Calculated properties

BaZnGeO$_{4}$ in P6$_{3}$, no. 173 by r2SCAN → spontaneous polarisation 39.4 μC/cm², switching barrier upper bound 111 meV/atom, polar well depth upper bound 50.7 meV/atom, ideal switching field upper bound 87.1 MV/cm, non-polar reference's energy above the crystal 50.7 meV/atom
AgInS$_{2}$ in R3m, no. 160 by r2SCAN → spontaneous polarisation 17.0 μC/cm², switching barrier upper bound 75.2 meV/atom, polar well depth upper bound -16.5 meV/atom, ideal switching field upper bound 111 MV/cm, non-polar reference's energy above the crystal -16.5 meV/atom
Ba$_{2}$InSbS$_{5}$ in Cmc2$_{1}$, no. 36 by r2SCAN+rVV10 → spontaneous polarisation 27.4 μC/cm², switching barrier upper bound 103 meV/atom, polar well depth upper bound 103 meV/atom, ideal switching field upper bound 51.1 MV/cm, non-polar reference's energy above the crystal 103 meV/atom
Bi2CoMnO6 in C2/c by r2SCAN+U → spontaneous polarisation 0.0 μC/cm²